Computed values

- dissociation of adsorbed AlH(CH<sub>3</sub>)<sub>2</sub> into Al(CH<sub>3</sub>)<sub>2</sub>* and H* on Al-terminated RuAl(100) bearing 2.5 acetylacetonate per nm², 1.61 nm² cell, acac: acetylacetonate: optB88-vdW//rev-vdW-DF2 (remark: this method puts whole depositions too far uphill) reaction energy with each species adsorbed separately 0.01 eV
- elementary step CH<sub>3</sub>C(O)<sub>2</sub>CHC(CH)O* + O* → CH<sub>3</sub>C(O)<sub>2</sub>CHC(C)O* + OH* on Ir(100): optB88-vdW//rev-vdW-DF2 (remark: not checked against measurements) reaction energy with each species adsorbed separately 0.04 eV